crystal, theory, remark, result
interface of Ga0.375Al0.625N with In0.0625Al0.6875Ga0.25N (substrate: GaN(10−10)), HSE06+SOC, this method failed a lab check: barrier for holes, valence band offset ΔE_v (positive if lower in In0.0625Al0.6875Ga0.25N) -0.0831 eV
interface of K0.5Na0.5Ta0.5Nb0.5O3 with BiGaO3 (substrate: K0.5Na0.5Ta0.5Nb0.5O3(001)), a dielectric-dependent hybrid+SOC, -, valence band offset ΔE_v (positive if lower in BiGaO3) -0.812 eV; calculated energy gap of K0.5Na0.5Ta0.5Nb0.5O3 3.46 eV; calculated energy gap of BiGaO3 3.09 eV
interface of β-AlGa0.75In0.25O3 with β-Ga1.5Al0.5O3 (substrate: β-Ga1.5Al0.5O3(−201)), a dielectric-dependent hybrid+SOC, this method failed a lab check: barrier for holes, valence band offset ΔE_v (positive if lower in β-Ga1.5Al0.5O3) 0.0288 eV
interface of calcium hafnate with Ag0.5K0.5TaO3 (substrate: KTaO3(001)), a dielectric-dependent hybrid+SOC, -, valence band offset ΔE_v (positive if lower in Ag0.5K0.5TaO3) -0.571 eV; calculated energy gap of CaHfO3 6.70 eV; calculated energy gap of Ag0.5K0.5TaO3 3.58 eV